When CeCoRuAs2 [Cmme] is calculated with r2SCAN, the formation enthalpy is -0.76 eV atom⁻¹.

We ran r²SCANh on RbInSe2 [I-42d] and found that its net magnetic moment μ is 0.00 Bohr magnetons per atom.

When Tm6O7Se2 [P-3m1] is calculated with r2SCAN, the cell volume per atom is 15.1 A^3/atom.

We ran r2SCAN on CuAu(CN)2 [Immm] and found that its formation enthalpy is 0.30 eV atom⁻¹.

When Ga2SnTe3 [R3m] is calculated with r²SCAN+rVV10, the net magnetic moment μ is 0.00 Bohr magnetons per atom.

We ran r2SCAN on CaMgBeN2 [P21/c] and found that its ρ is 2.86 g/cm3, its energy relative to competing phases is 81 meV atom⁻¹ and its cohesive energy is 4.48 eV atom⁻¹.

When Ta2WMoC3 [R3m] (spin polarization neglected) is calculated with r2SCAN, the formation enthalpy is -0.41 eV atom⁻¹.

We ran r2SCAN on Rh4Pt4Sb [I4/mmm] and found that its formation enthalpy is -0.11 eV atom⁻¹.

We ran PBE on UN2 [Fm-3m] and found that its net magnetic moment μ is 0.00 Bohr magnetons per atom.

When Ba2ThSnO6 [C2/m] is calculated with r2SCAN, the ρ is 7.38 g/cm3 and the cohesive energy is 6.09 eV atom⁻¹.

We ran r²SCAN+U on LiVO2F2 [P21/c] and found that its ρ is 3.44 g/cm3 and its energy relative to competing phases is -4 meV atom⁻¹.

When Li2Fe5S8 [P2] is calculated with r²SCAN+rVV10, the formation enthalpy is -0.71 eV atom⁻¹.

We ran r²SCAN+rVV10 on Mn5As2Se2 [P3m1] (remark: the magnetic order is undecided) and found that its maximum atomic magnetic moment μ_max is 4.25 μB, its μ_0M is 0.00 T and its energy change from FM to the most stable non-FM ordering is -236 meV per magnetic atom.

We ran HSE06 on Li3VS4 [I-42m] and found that its calculated VBM–CBM gap is 2.43 eV.

We ran an optimally tuned hybrid (PBE-based) on CuBS2 [I-42d] and found that its tuned short-range exact-exchange admixture is 24.6 % and its position variance ⟨r²⟩ − ⟨r⟩² of the tuning Wannier function is 3.68 Å².

When K2LiBO3 [C2] is calculated with HSE06, the calculated VBM–CBM gap is 5.53 eV.

We ran HSE06 on CaLu2Ag2S5 [R3m] and found that its calculated lowest direct bandgap is 2.94 eV.

We ran r2SCAN on Ba4Nb4O11 [P4/mmm] and found that its maximum atomic magnetic moment μ_max is 0.61 μB, its μ_0M is 0.10 T, its unsigned degree of spin polarisation at E_F is 8 % and its energy change from FM to the most stable non-FM ordering is 12 meV per magnetic atom.

We ran HSE06 on RbNa3GeO3 [P21] and found that its calculated VBM–CBM gap is 2.51 eV.

We ran r²SCAN+rVV10 on NaTlS [R-3m] and found that its net magnetic moment μ is 0.00 Bohr magnetons per atom.

When PdRhSe4 [P2/m] is calculated with r2SCAN, the calculated VBM–CBM gap is 0.00 eV.

When Mo4H3 [P3m1] is calculated with r2SCAN, the net magnetic moment μ is 0.00 Bohr magnetons per atom.

We ran r2SCAN on VMoC2 [P63/mmc] and found that its compression modulus is 330 GPa.

When BaPd2Sb2 [I4/mmm] is calculated with r2SCAN, the ρ is 7.89 g/cm3, the energy relative to competing phases is 8 meV atom⁻¹, the cohesive energy is 3.92 eV atom⁻¹ and the density of states at the Fermi level is 0.39 per eV per atom.